First-principles data

r2SCAN predicts that a Zn atom (bonded to 4 O; 2.79 Å from the defect) at interstitial H (charge +1; as a hydroxyl; nearest metals Zn at 2.4 Å, Zn at 2.5 Å, In at 2.7 Å, Ga at 2.7 Å and Zn at 2.8 Å) in amorphous InGaZnO4 quenched at 3 K/ps (remark: not checked against measurements; a learned potential made the glass; includes a lasting rearrangement of the glass; without the cell's charged background, about 0.2 eV higher per unit of positive charge; with the core hole its sign may differ) has a ΔEB(Zn 1s, initial state) with respect to the pristine-film Zn average of -0.11 eV and a Zn 1s BE shift (initial state only, same atom, defective minus pristine) of 0.00 eV.